As measured, PtGa (B20, P213) has a band gap of 0 eV (a metal, no gap). Calculations on PtGa (P6/mmm) with r2SCAN yield a calculated band gap of 0.0 eV.
Measurements on AlSb (phase not stated) find a band gap of 1.6 eV (indirect, conduction minimum at X). Calculations on AlSb (P-421m) with HSE06 yield a calculated band gap of 1.2 eV.
Calculations on Y9HgTaWMo4O32 (P2) with PBEsol yield a calculated band gap of 1.4 eV.
With HSE06, we obtain for Ba2MgUO6 (Fm-3m) a calculated band gap of 3.9 eV.